Computed values

Cu (Fm-3m), cleavage through a sheet of Al on Cu sites in the (111) plane, 9.04 Al per nm² or 1 per 2 primitive cells of the plane, neutral cell, cut between atomic planes 2.06 Å apart; r²SCAN+rVV10 on r²SCAN geometries (remark: the same calculation in r2SCAN missed its lab check); change in relaxed work of separation per Al atom (bulk-to-surface segregation energy, negative if embrittling): -0.32 eV; relative change in relaxed cleavage energy compared with the pristine crystal: -12.5 %